First-principles data

Pb2SSe (C2/m) by LDA (remark: doubtful: it includes the strain energy of another functional's geometry) => E_f -0.54 eV atom⁻¹
Cd3BeSeTe3 (Cm, #8) by PBEsol => E_f -0.37 eV atom⁻¹
Bi4SeTe5 (C2/m, #12) by HSE06 => E_f -0.19 eV atom⁻¹
In2TlSc3Te6 (C2/m, #12) by PET-OMat-S (machine-learned potential) => E_f -0.89 eV atom⁻¹
ZnTiZrN (P2/m, #10) by optPBE-vdW => E_f -1.02 eV atom⁻¹
ZrTaO4F (P2221) by PBEsol => E_f -3.20 eV atom⁻¹
TeSe2 (Cmmm, #65) by RPA@r²SCAN => E_f 0.14 eV atom⁻¹
BaAuSn (P-6m2) by r2SCAN => E_f -0.78 eV atom⁻¹
GaInSc2N4 (P2/m, #10) by WC (remark: doubtful: it includes the strain energy of another functional's geometry) => E_f -1.21 eV atom⁻¹
Hf2N2Se (P6_3/mmc, #194) by LDA => E_f -1.93 eV atom⁻¹
Cd3ZnMg2O6 (P1, #1) by MACE-MPA-0+D3(BJ) (machine-learned potential) => E_f -1.77 eV atom⁻¹
Ga4NP2Sb (R3m, #160) by SevenNet-l3i5 (machine-learned potential) => E_f -0.12 eV atom⁻¹
AlAgS2 (R-3m, #166) by PBEsol => E_f -0.75 eV atom⁻¹
AuNaTe (F-43m, #216) by r2SCAN => E_f -0.58 eV atom⁻¹
PtRu2W (P4/mmm, #123) by WC => E_f -0.17 eV atom⁻¹
CuAgCd (I4mm, #107) by r²SCAN+D3(BJ)-ATM => E_f 0.05 eV atom⁻¹
SnCdBa (Imm2, #44) by PBEsol => E_f -0.57 eV atom⁻¹
HfK2F4Cl2 (C2/m, #12) by HSE06 (remark: doubtful: it includes the strain energy of another functional's geometry) => E_f -3.08 eV atom⁻¹
Hg3SSe2 (Cc, #9) by optB86b-vdW (remark: doubtful: it includes the strain energy of another functional's geometry) => E_f -0.14 eV atom⁻¹
beta-AuTi3 by OFR2 => E_f -0.38 eV atom⁻¹
CaAl2P2 (R-3m) by rSCAN (remark: doubtful: it includes the strain energy of another functional's geometry) => E_f -0.89 eV atom⁻¹
WMo3S12 (P4, #75) by rVV10 => E_f -0.47 eV atom⁻¹
LuPdAs (Pnma) by HSE06 (remark: doubtful: it includes the strain energy of another functional's geometry) => E_f -1.38 eV atom⁻¹
C3Si7 (R3m, #160) by MACE-MPA-0 (machine-learned potential) => E_f 0.28 eV atom⁻¹